Calculated properties

crystal, symmetry, case, method, remark, result
Zr3IrRhAuZn3, P3, "Ag incorporated on the Ir sublattice, sublattice concentration 1/6", r2SCAN+rVV10, doubtful: it includes the strain energy of another functional's geometry, substitution energy 1.75 eV
Mg8Pt2Bi3, Cmmm, -, PBEsol, -, lattice parameter a 8.949 Å; b 14.91 Å; lattice parameter c 4.562 Å; ρ 6.612 g/cm3; mean nearest-neighbor separation 2.776 Å; shortest interatomic distance 2.671 Å
LaAuS2, R-3m, "(10-10) surface plane, d_slab = 7.7 Å", PBEsol, -, EA 4.37 eV
HfZr2Co4Si4, Imm2, -, MACE-MPA-0 (machine-learned potential), -, bulk modulus B 194 GPa
Ru5Ni, R32, "(10-10) surface, 4.0 Å film", r²SCAN, -, mean nearest-neighbor separation 2.425 Å; film thickness (nucleus to nucleus) 2.515 Å; shortest interatomic distance 2.344 Å
Ga3Al4P4As3, R3m, -, evGW@r2SCAN, -, theoretical max. energy gap near EF 1.847 eV; theoretical gap between the highest occupied and lowest unoccupied levels 1.847 eV
K2LiBP2, C2/m, -, MACE-MPA-0 (machine-learned potential), -, polycrystalline shear modulus in the Voigt-Reuss-Hill approximation 12.35 GPa; VRH-averaged elastic modulus E 31.94 GPa; ω_max(Γ) of the simulation cell 1087 cm^-1; VRH Poisson's ratio 0.293; vL (polycrystal) 4.834 km s⁻¹; transverse elastic wave velocity in the polycrystal 2.616 km s⁻¹
Sc2Ni6B, Fm-3m, -, PET-OMat-S (machine-learned potential), doubtful: the cell is unstable against strain in DFT, bulk modulus B 162 GPa
In2TeSe, -, "neutral In vacancy (next to 1 In and 3 Te) in a sheet, 36-atom cell, from the pure elements", PET-MAD-S 1.6 (machine-learned potential), -, formation enthalpy 2.02 eV
Co2PdSi2, P4/mbm, "(100) surface plane, d_slab = 9.9 Å", HSE06, doubtful: it includes the strain energy of another functional's geometry, surface energy per unit area 2.35 J/m^2
CaScCu2Ga2, P-3m1, "(11-20) surface, 8.6 Å film", r²SCAN, -, surface energy per unit area 1.49 J/m^2
Cd3Zn5Te8, R3m, -, HSE06, -, lattice parameter a 7.707 Å; b 4.450 Å; lattice parameter c 29.35 Å
Ti5V3Al2N6, P3m1, -, PET-OMat-S (machine-learned potential), -, C44 143.3 GPa; VRH Poisson's ratio 0.233
RbCl2, I4/mmm, "(100) surface plane, d_slab = 4.5 Å", LDA, doubtful: it includes the strain energy of another functional's geometry, surface energy per unit area 0.22 J/m^2
Ag4TiSe4, I-42m, "vanadium incorporated on the Ti sublattice, sublattice concentration 1/4", PBEsol, doubtful, theoretical max. energy gap near EF 0.554 eV
ScPd2AgGa2, P-3m1, -, MACE-MPA-0 (machine-learned potential), -, atomic volume 16.6 Å^3/atom